Simulation summary

Formula; Space group; Theory; Bulk modulus [GPa]
Zn3SeTe2; P3m1, trigonal; PET-OMat-S (machine-learned potential); 45